First-principles data

| compound | space group | case | theory | remark | result |
|---|---|---|---|---|---|
| hexagonal Mg<sub>10</sub>CdPb (10-10) surface | P-62m | thickness t = 4.8 Å | PBEsol | doubtful | electronic density of states near the Fermi level (within about 0.2 eV) 0.703 states/eV per atom |
| cubic columbium (111) surface | Im-3m | thickness t = 8.6 Å | PBE | - | electronic density of states near the Fermi level (within about 0.2 eV) 1.284 states/eV per atom |
| orthorhombic Ru<sub>5</sub>Si<sub>3</sub> (100) surface | Pbam | thickness t = 10.4 Å | BLYP | - | electronic density of states near the Fermi level (within about 0.2 eV) 0.862 states/eV per atom |
| copper | - | (111) slab, around 8 Å in thickness | r²SCAN | - | electronic density of states near the Fermi level (within about 0.2 eV) 0.327 states/eV per atom |
| Mn3Sn | P63/mmc | (0001) surface, 8.5 Å film | LDA | - | electronic density of states near the Fermi level (within about 0.2 eV) 1.497 states/eV per atom; near-E<sub>F</sub> spin polarization 22.07 %; maximum local spin moment 2.316 Bohr magnetons |
| orthorhombic CoCuAl<sub>2</sub> (100) surface | Pmn2<sub>1</sub> | thickness t = 6.2 Å | PBE | - | electronic density of states near the Fermi level (within about 0.2 eV) 0.688 states/eV per atom |
| orthorhombic Ni<sub>2</sub>GaSb (100) surface | Pmn2<sub>1</sub> | thickness t = 7.3 Å | PBEsol | - | electronic density of states near the Fermi level (within about 0.2 eV) 0.719 states/eV per atom |
| AlB2 | P6/mmm | (11-20) surface, 6.0 Å film | PBE | - | electronic density of states near the Fermi level (within about 0.2 eV) 0.233 states/eV per atom |
| cobalt metal | - | (110) slab, thickness ≈ 9 Å, Pd substituted for the outermost Co | PBEsol | - | electronic density of states near the Fermi level (within about 0.2 eV) 1.101 states/eV per atom; near-E<sub>F</sub> spin polarization -66.62 %; maximum local spin moment 1.779 Bohr magnetons |
| BaZrPI | R3m | - | PBEsol | doubtful | electronic density of states near the Fermi level (within about 0.2 eV) 0.378 states/eV per atom |
| TaNbC | - | (11-20) slab, thickness ≈ 9 Å, V substituted for the outermost Ta | r²SCAN | - | electronic density of states near the Fermi level (within about 0.2 eV) 0.430 states/eV per atom; near-E<sub>F</sub> spin polarization 9.46 %; maximum local spin moment 1.101 Bohr magnetons |
| WPt | Pmma | - | rev-vdW-DF2 | - | electronic density of states near the Fermi level (within about 0.2 eV) 0.652 states/eV per atom; mean magnitude of the group velocity on the Fermi surface 3.959 10⁵ m/s |
| hexagonal close-packed aluminium | - | - | PBE | - | electronic density of states near the Fermi level (within about 0.2 eV) 0.410 states/eV per atom; mean magnitude of the group velocity on the Fermi surface 14.99 10⁵ m/s |
| PtCdPb | - | (110) slab, around 9 Å in thickness | PBE | - | electronic density of states near the Fermi level (within about 0.2 eV) 0.466 states/eV per atom |
| monoclinic Zr<sub>2</sub>Ti<sub>3</sub>N<sub>5</sub> (001) surface | C2/m | thickness t = 19.5 Å | PBE | - | electronic density of states near the Fermi level (within about 0.2 eV) 0.451 states/eV per atom |
| orthorhombic RuCoNiSi<sub>6</sub> | Imm2 | - | r²SCAN | - | electronic density of states near the Fermi level (within about 0.2 eV) 0.326 states/eV per atom |